Computed values

transition-state theory on rev-vdW-DF2//r2SCAN+rVV10 (no better than guessing on published processes) predicts that the initial uptake of bis(cyclopentadienyl)ruthenium after the inhibitor bis(dimethylamino)dimethylsilane (100 Pa; a layer with a one-molecule gap in each cell wherever it stays) on clean ruthenium (0001) versus OH-terminated amorphous SiO2 (4.1 OH/nm²) (partial pressure of the precursor: 10 Pa) (remark: this method missed its lab check on sticking probabilities; first steps on ideal surfaces, not a film's selectivity; one patch of a glass that a learned potential made; the slab has a lower form; this approach missed its lab check on selectivity; uptake on Ru(0001) is rough; uptake on SiO2 may be too high) has a log10 uptake rate on Ru(0001) minus log10 uptake rate on SiO2 at 150 °C of 25.8 and a log10 uptake rate on Ru(0001) minus log10 uptake rate on SiO2 at 250 °C of 21.6.